Computed values

LAK on r2SCAN geometries predicts that an O atom (bonded to 3 In and 1 Ga at 2.03 to 2.50 Å) in amorphous-phase InGaZnO₄ (defect-free, quenched sample 4) (remark: such values missed their lab check; a learned potential made the glass) has a C_Q (e²qQ/h) of ¹⁷O of 4.74 MHz.